Simulation summary

TeSe₂ (No. 5), -1% [010] uniaxial strain; rVV10 (remark: doubtful: it relaxed to a cell whose proportions differ from the given one's by over 8%); volume: 29.3 Å³/atom
Co₅Ni (No. 123); MEAM (force field); volume: 11.0 Å³/atom